Computed values

We ran PBEsol+DMFT on a neutral F monovacancy in CaInVF6 [P312] (27-atom simulation cell) and found that its largest lasting moment of a d shell in the paramagnet is 2.906 μB and its largest instantaneous moment of a d shell is 2.976 μB. When InGa2TeSSe [Cm] is calculated with rev-vdW-DF2, the volume is 27.8 Å³/atom. We ran HSE06+D3(BJ) on Sn substituting for Pt in PtTe [R-3m] (1 in 14) and found that its density of states within about 0.4 eV of the Fermi level is 0.361 states/eV per atom. When a neutral Ca monovacancy in Ca4InSb [P4/mmm] (24-atom simulation cell) is calculated with TM, the density of states within about 0.4 eV of the Fermi level is 0.529 states/eV per atom. When Hf at the Ta position (15-fold site) in Ta3AlC [Cmcm] (doped with 16.7% hafnium) is calculated with PBEsol, the density of states within about 0.4 eV of the Fermi level is 0.424 states/eV per atom. We ran r2SCAN+D3(BJ) on a 2D sheet of OsOCl2 [Immm] (2 layers thick) and found that its cleavage energy is 0.29 J/m2. When In4S3Se3 [Cm] is calculated with LDA, the calculated widest gap near the Fermi level is 0.545 eV and the calculated gap between filled and empty levels is 0.545 eV. We ran N12 on a (100)-oriented surface of Pb2SnSSe2 [Imm2] (t_film = 4.2 Å) and found that its ionization energy is 4.40 eV. When TiNbWAl9 [Cm] is calculated with r2SCAN+SOC, the density of states within about 0.4 eV of the Fermi level is 0.216 states/eV per atom. When the (100) surface of NdZnAsO [P4/nmm] (4.0 Å film) is calculated with PBEsol, the mean distance to the nearest neighbour is 2.311 Å, the distance between the film's outermost nuclei is 2.915 Å and the shortest distance between two atoms is 2.189 Å. When Fe at the Ga position in In3GaAs3Sb [P1] (1 out of 4) is calculated with r²SCAN, the lattice constant a is 4.311 Å, the lattice constant b is 7.483 Å, the lattice constant c is 7.494 Å, the mean distance from the doped site to its 4 nearest neighbours is 2.522 Å and the change in volume per atom is -0.464 %. We ran HSE06 on Bi at the Pd position in Pd3In [Pm-3m] (1 out of 24) and found that its density of states within about 0.4 eV of the Fermi level is 0.282 states/eV per atom. When LiCaUF8 [I-4] is calculated with SOGGA, the largest spin moment on one atom is 1.015 μB. When a (100)-oriented surface of Zr2AuC [Cmcm] (t_film = 4.9 Å) is calculated with r²SCAN, the work function is 3.57 eV. We ran r²SCAN on Ti at the Zr position (6-fold site) in Zr4C3P [P63/mmc] (1 out of 24) and found that its density of states within about 0.4 eV of the Fermi level is 0.198 states/eV per atom. When N at the O position (site 2 of 9) in US2O9 [P-1] (doped with 5.56% nitrogen) is calculated with r²SCAN (remark: doubtful), the calculated widest gap near the Fermi level is 1.690 eV.